DFT results

compound & space group & method & remark & result \\
\hline
CoPtPd$_{2}$Si$_{5}$ & P3m1 & DFT (PBEsol) & - & formation energy from the elements -0.4 eV per atom \\
Au$_{2}$SnBi & Amm2 & optPBE-vdW & doubtful & density of states within about 0.4 eV of the Fermi energy 0.410 states/eV per atom \\